Simulation summary

We ran r2SCAN with HSE06 band edges on C on P's site in Mg2ZnP2 (P3m1) (site 1c at 2/3 1/3 0.13) and found that its charge-state transition level (0/−) referenced to the VBM is 0.01 eV and its charge-state transition level (0/−) under the CBM is 1.64 eV. We ran r2SCAN with HSE06 band edges on a V_Ti center in TiAs2O7 (titanium pyroarsenate) (#15) (remark: further charges may be stable) and found that its charge-state transition level (2−/4−) referenced to the VBM is 2.74 eV and its charge-state transition level (2−/4−) under the CBM is 1.84 eV. We ran r2SCAN with HSE06 band edges on a F_O center in Al2F2GeO4 (#62) (on the 4c site with fractional coordinates (0.03, 0.25, 0.28)) and found that its charge-state transition level (+/0) referenced to the VBM is 4.88 eV, its charge-state transition level (+/0) under the CBM is 1.59 eV, its charge-state transition level (0/−) referenced to the VBM is 5.20 eV and its charge-state transition level (0/−) under the CBM is 1.26 eV. We ran HSE06 on a N_O center in La2O5Pd2 (#84) (on the crystallographic 8k site with (x, y, z) = (0.2, 0.59, 0.24)) and found that its charge-state transition level (0/−) referenced to the VBM is 1.50 eV and its charge-state transition level (0/−) under the CBM is 1.37 eV. When a V_Cd center in CdHgTe2 (#156) is calculated with r2SCAN+rVV10 with HSE06 band edges (remark: further charges may be stable), the charge-state transition level (2+/−) referenced to the VBM is 0.12 eV, the charge-state transition level (2+/−) under the CBM is 0.49 eV, the charge-state transition level (−/2−) referenced to the VBM is 0.17 eV and the charge-state transition level (−/2−) under the CBM is 0.44 eV. We ran DD-RSH-CAM on Se vacancy in PdGeSeS2 (C2/m) (remark: further charges may be stable) and found that its charge-state transition level (0/−) referenced to the VBM is 1.82 eV, its charge-state transition level (0/−) under the CBM is 0.66 eV, its charge-state transition level (−/2−) referenced to the VBM is 2.19 eV and its charge-state transition level (−/2−) under the CBM is 0.29 eV. We ran HSE06 on a K_Ba center in hexagonal perovskite Ba5O15Ta4 (1a site at (0, 0, 0)) (remark: further charges may be stable) and found that its charge-state transition level (0/−) referenced to the VBM is 0.57 eV and its charge-state transition level (0/−) under the CBM is 3.96 eV. We ran HSE06 on C on O's site next to interstitial F in α-quartz SiO2 (P3221) (remark: C_O–F_i(+3) can rearrange into a lower defect; C_O–F_i(+3) may not be converged; C_O–F_i can rearrange into a lower defect; the host may rearrange around C_O–F_i(+3)) and found that its charge-state transition level (3+/+) referenced to the VBM is 1.13 eV and its charge-state transition level (3+/+) under the CBM is 6.65 eV. When a Cl_O center in pre-perovskite lead titanium oxide (Wyck. 8h, x/a = 0.26, y/b = 0.55, z/c = 0) is calculated with r2SCAN with HSE06 band edges, the charge-state transition level (+/0) referenced to the VBM is 2.80 eV and the charge-state transition level (+/0) under the CBM is 0.72 eV. We ran DD-RSH-CAM on an I_i center in HILi2O (#62) and found that its charge-state transition level (+/0) referenced to the VBM is 2.73 eV, its charge-state transition level (+/0) under the CBM is 4.60 eV, its charge-state transition level (0/−) referenced to the VBM is 2.91 eV and its charge-state transition level (0/−) under the CBM is 4.42 eV. We ran DD-RSH-CAM on a Ni_Cu center in BeCu2Se4Si (#121) and found that its charge-state transition level (+/0) referenced to the VBM is 1.27 eV and its charge-state transition level (+/0) under the CBM is 0.83 eV. When Ti on Ta's site in beta-Li3TaO4 (C2/c) is calculated with HSE06 (remark: further charges may be stable), the charge-state transition level (+/−) referenced to the VBM is 1.25 eV, the charge-state transition level (+/−) under the CBM is 4.96 eV, the charge-state transition level (−/2−) referenced to the VBM is 5.55 eV and the charge-state transition level (−/2−) under the CBM is 0.66 eV.